DFT results

HSE06-D3(BJ)//r2SCAN+rVV10 run on α-cristobalite SiO2(101) with 4.9 single silanols per nm², reaction O-H* + Ru(PhEt)(Et-chd) → O-Ru(PhEt)(Et-chd·H)* (Ru(PhEt)(Et-chd) = (1-ethyl-1,4-cyclohexadiene)(ethylbenzene)ruthenium), 1.63 nm² cell (remark: r2SCAN+rVV10 missed its lab check on barriers; a lower path may exist) finished: transition-state energy relative to the adsorbed state = 1.12 eV, TS energy relative to separated reactants = 0.05 eV
optB88-vdW//r2SCAN+rVV10 run on bare (110) face of tungsten, reaction WF6 → WF5* + F* at a full inhibitor layer of acetylacetone (enol) (bound by Hacac → C5H7O2* + ½ H2; 2.7 per nm²), 1.48 nm² cell (remark: not checked against measurements; the adsorbed precursor is ionized, so this holds only at about one per cell; the inhibitors move aside, over an unknown barrier; the top may be a constrained point on the way into the layer) finished: transition-state energy relative to the adsorbed state = 1.64 eV